compound; space group; method; remark; InSb2Te4–InSb2Se4 mixing energy (R-3m endmembers as reference) [meV per atom]
monoclinic InSb2Te3Se; Pm; DFT (LDA); doubtful: it includes the strain energy of another functional's geometry; 7.796